Q: What does r2SCAN+rVV10 give for a loss peak (mostly the antisymmetric Si-N stretch of N bonded to Hf and two Si) in the infrared difference spectrum (after less before, reacting groups only, field normal to the surface, 20 cm-1 line width) of the step N-H* + N-HfCl3* → (N)2HfCl2* + HCl (earlier: HfCl4 binds at N-H and loses Cl as HCl) on β-Si3N4(0001) with 6.0 NH2 and 6.0 NH per nm² (1.5 nm² cell) (remark: not checked against measurements; the product may have lower forms)?
A: The decrease in IR intensity per cell (single-line equivalent, matched by peak height) is 54 km/mol.

Q: What does r2SCAN+rVV10 give for a loss peak (mostly the O-H stretch of OH bonded to Si) in the infrared difference spectrum (after less before, reacting groups only, field normal to the surface, 20 cm-1 line width) of the step O-H* + HfCl4 → O-HfCl3* + HCl on Si0.5Ge0.5(100) decorated with OH on each dimer's Si atom and H on its Ge atom, zigzag along the row (1.2 nm² per periodic cell) (remark: not checked against measurements; one random arrangement of the alloy; the product may have lower forms)?
A: The decrease in IR intensity per cell (single-line equivalent, matched by peak height) is 45 km/mol.